amorphous HfO₂ with 6.7 OH/nm², reaction Hf(NO3)4 → Hf(NO3)3* + NO3* at a full inhibitor layer of aniline (bound by aniline + OH* → C6H6N* + H2O; 4.2 per nm²), 1.19 nm² surface unit cell
functional: HSE06-D3(BJ)//r2SCAN+rVV10
remark: not checked against measurements; one patch of a glass that a learned potential made; other bonds change too
ΔE_rxn (separated reactants → adsorbed products): 1.69 eV